{"formula": "TaNbO5", "sg": "Pm", "xc": "r2SCAN meta-GGA", "remark": "doubtful", "orientationally averaged effective hole mass (harmonic average) [m₀]": 2.126}
{"formula": "AgAlGeO4", "sg": "I-4", "case": "+2.4% biaxial strain parallel to (001), zero out-of-plane strain", "xc": "HSE06 hybrid DFT", "computed smallest valence-to-conduction band gap at the same k-point [eV]": 2.572}
{"formula": "Mg2LaTaO6", "sg": "R-3", "case": "ε_[11-20] = +2%, uniaxial", "xc": "r2SCAN meta-GGA", "me* [m₀]": 1.13}
{"formula": "UFe2P2", "sg": "P4/nmm", "xc": "MACE-MPA-0 (machine-learned potential)", "elastic modulus C44 [GPa]": 76.58, "ν (Hill average)": 0.318, "polycrystalline longitudinal sound velocity [km s⁻¹]": 5.139, "vt (polycrystal) [km s⁻¹]": 2.655, "Debye temperature derived from elastic moduli [K]": 372.5}
{"formula": "AlB3P3As", "sg": "Cm", "xc": "PET-OMat-S (machine-learned potential)", "lowest zone-center optical phonon frequency (negative if imaginary) [cm-1]": 115.7}
{"formula": "NiRhF6", "sg": "P312", "xc": "LDA+U", "DOS within ~0.2 eV of EF [states/eV per atom]": 0.883, "spin polarization near the Fermi level [%]": -81.89, "largest atomic spin magnetic moment [μB]": 1.822}
{"formula": "HfIrSb", "sg": "P42/mmc", "xc": "HSE06 hybrid DFT", "computed bandgap [eV]": 0.00}
{"formula": "Cd6S2SeTe3", "sg": "P3m1", "xc": "r2SCAN meta-GGA", "computed smallest valence-to-conduction band gap at the same k-point [eV]": 0.435}
{"formula": "Rb4MoS4", "sg": "P-43m", "xc": "MACE-MPA-0 (machine-learned potential)", "volume per atom [Å³ per atom]": 35.6}
{"formula": "BiNbO4", "sg": "C2/c", "xc": "TASK", "median energy of optical excitations [eV]": 7.570}
{"formula": "C4H10Se", "sg": "P1", "case": "+1.5% biaxial strain parallel to (010), zero out-of-plane strain", "xc": "TASK", "remark": "doubtful", "me* [m₀]": 1.56}
{"formula": "Ac2HfN2S2", "sg": "I4/mmm", "xc": "mBEEF", "formation energy from the elements [eV atom⁻¹]": -2.09}